DFT-r2SCAN predicts that a nearest-neighbor Hᵢ–Ta_Hf pair in monoclinic hafnium(IV) oxide (space group P2₁/c) (net spin 0 μB at charge 0 and 1 μB at charge -1) has an offset ΔQ of the potential energy curve minima for charge states 0 and -1 of 1.71 amu^½ Å and a largest single-atom relaxation between charge states 0 and -1 of 0.13 angstrom. HISS gives P_Ge in α-quartz germanium(IV) oxide (space group P3₁21) (net spin 1 μB at charge 0 and 0 μB at charge -1) (remark: one charge is never the lowest (negative U)) an offset ΔQ of the potential energy curve minima for charge states 0 and -1 of 3.73 amu^½ Å and a largest single-atom relaxation between charge states 0 and -1 of 0.31 angstrom. DD-r2SCAN predicts that N on O's site in cubic Y2O3 (space group Ia-3) (net spin 1 μB at charge +4 and 2 μB at charge +3, in a metastable form at charge +3) (remark: it has rearranged away from the named sites; one charge is never the lowest (negative U)) has an offset ΔQ of the potential energy curve minima for charge states +4 and +3 of 2.79 amu^½ Å and a largest single-atom relaxation between charge states +4 and +3 of 0.16 angstrom. HISS gives Cl_O in alpha-aluminum(III) oxide (space group R-3c) (net spin 1 μB at charge 0 and 0 μB at charge -1) (remark: one charge is never the lowest (negative U)) an offset ΔQ of the potential energy curve minima for charge states 0 and -1 of 2.13 amu^½ Å and a largest single-atom relaxation between charge states 0 and -1 of 0.24 angstrom. DFT-HSE06 predicts that a nearest-neighbor V_O–Mg_Zn pair in zinc monoxide (net spin 0 μB at charge +2 and 1 μB at charge +1) (remark: one charge is never the lowest (negative U); the pair isn't bound at some charges) has an offset ΔQ of the potential energy curve minima for charge states +2 and +1 of 6.07 amu^½ Å and a largest single-atom relaxation between charge states +2 and +1 of 0.47 angstrom.